Computed values

compound; symmetry; case; method; result
Rb2Pd3Te4; Fddd; +3% uniaxial strain along [100], other dimensions held; MACE-MPA-0 (machine-learned potential); "E(ε) − E(0) 2.586 meV atom⁻¹; stress along the uniaxial loading direction (positive for tension) 0.868 GPa"
Ge3SiO8; R-3; ε_biax = -2% in the (10-10) plane; rigid-ion Morse (force field); "E(ε) − E(0) 10.96 meV atom⁻¹; half-trace of the in-plane stress tensor (compression negative) -10.39 GPa"
TiSi; Cmmm; +1.5% biaxial strain in the (010) plane; PET-OMat-S (machine-learned potential); "E(ε) − E(0) 2.531 meV atom⁻¹; half-trace of the in-plane stress tensor (compression negative) 1.613 GPa"
Ga2AlPAs2; Imm2; under uniaxial strain of +1.2% in the [001] direction; GFN1-xTB (tight binding); "E(ε) − E(0) 0.646 meV atom⁻¹; stress along the uniaxial loading direction (positive for tension) 0.745 GPa"
Li6CS; P-6m2; ε_biax = +3% in the (0001) plane; PET-OMat-S (machine-learned potential); "E(ε) − E(0) 7.578 meV atom⁻¹; half-trace of the in-plane stress tensor (compression negative) 3.096 GPa"
B2 ruthenium monoaluminide; -; +3% biaxial strain in (001), no Poisson relaxation; CHGNet 0.3.0 (machine-learned potential); "E(ε) − E(0) 29.50 meV atom⁻¹; half-trace of the in-plane stress tensor (compression negative) 10.90 GPa"
Pb2BiNbO6; Amm2; ε_biax = -3% in the (010) plane; MACE-MPA-0 (machine-learned potential); "E(ε) − E(0) 8.817 meV atom⁻¹; half-trace of the in-plane stress tensor (compression negative) -2.746 GPa"
NaNbO3; R3m; -0.75% biaxial strain in the (0001) plane; DFT (r2SCAN); "E(ε) − E(0) 1.238 meV atom⁻¹; half-trace of the in-plane stress tensor (compression negative) -2.143 GPa"
monoclinic cobalt diantimonide; -; ε_biax = +3% in the (001) plane; PET-OMat-S (machine-learned potential); "E(ε) − E(0) 21.17 meV atom⁻¹; half-trace of the in-plane stress tensor (compression negative) 5.306 GPa"
AgIn; P-6m2; +2% strain along the [11-20] axis, no transverse cell relaxation; SevenNet-0 (machine-learned potential); "E(ε) − E(0) 1.343 meV atom⁻¹; stress along the uniaxial loading direction (positive for tension) 0.969 GPa"
HfZrTi2O8; Cm; strained +3.38% in shear between [010] and [100]; DFT (r2SCAN); "E(ε) − E(0) 1.839 meV atom⁻¹; τ_shear 1.311 GPa"
HfMoSi2C4; P3m1; -3% biaxial strain in (0001), no Poisson relaxation; DFT (r2SCAN); "E(ε) − E(0) 34.57 meV atom⁻¹; half-trace of the in-plane stress tensor (compression negative) -15.86 GPa"